r²SCAN run on LiZnP (F-43m), Mg substituting for Li, 1 in 16 finished: substitution energy E_sub = 2.06 eV
PET-MAD-S 1.6 (machine-learned potential) run on Ga₂AlBSb₄ (R3m), neutral Ga monovacancy (site 2 of 2), 32-atom cell, from the pure elements finished: defect formation enthalpy ΔH_f = 2.03 eV